Calculated properties

We ran r2SCAN on orthorhombic Si3Ge5 in Pmm2 (+1.5% biaxial strain in the (100) plane, other dimensions held) and found that its strain energy Es is 5.742 meV per atom and its direction-averaged in-plane stress σip (positive for tension) is 3.015 GPa.

When rhombohedral ZnMgO2 in R-3m (-2% uniaxial strain along [1-100]) is calculated with PET-OMAD-S (machine-learned potential), the strain energy Es is 3.082 meV per atom and the uniaxial stress (tension positive) is -5.254 GPa.

We ran CHGNet 0.3.0 (machine-learned potential) on wurtzite CdS in P63mc (-1.2% biaxial strain in the (11-20) plane) and found that its strain energy Es is 1.052 meV per atom and its direction-averaged in-plane stress σip (positive for tension) is -0.492 GPa.

When rhombohedral Ti2CN in R-3m (-1.2% uniaxial strain along [1-100]) is calculated with PET-OMat-S (machine-learned potential), the strain energy Es is 1.950 meV per atom and the uniaxial stress (tension positive) is -5.259 GPa.

When trigonal ZnHgS2 in P3m1 (-2% uniaxial strain along [11-20]) is calculated with Stillinger-Weber (force field), the strain energy Es is 2.311 meV per atom and the uniaxial stress (tension positive) is -1.533 GPa.

When orthorhombic WTiO5 in Amm2 (+3% biaxial strain in the (010) plane, other dimensions held) is calculated with MACE-MPA-0 (machine-learned potential), the strain energy Es is 32.23 meV per atom and the direction-averaged in-plane stress σip (positive for tension) is 11.88 GPa.

When tetragonal perovskite TiBaO3 (+2.4% biaxial strain in the (100) plane) is calculated with PET-OMAD-S (machine-learned potential), the strain energy Es is 8.875 meV per atom and the direction-averaged in-plane stress σip (positive for tension) is 4.386 GPa.

We ran SevenNet-l3i5 (machine-learned potential) on orthorhombic AlGaZnO4 in Imma (-2.4% biaxial strain in the (001) plane) and found that its strain energy Es is 8.631 meV per atom and its direction-averaged in-plane stress σip (positive for tension) is -5.754 GPa.